Calculated properties

Sn₃Zr₅ in P6₃/mcm
functional: PET-OMat-S (machine-learned potential)
average volume per atom: 22.9 Å3/atom

brookite titanium dioxide, (100) plane strained biaxially by +1.5%
functional: GGA-PBE
remark: without LO-TO splitting
top zone-centre optical mode: 801 cm⁻¹
lab value: unstrained TiO2 (rutile, P42/mnm): highest zone-centre phonon = 826 cm⁻¹ (Raman-active B2g mode)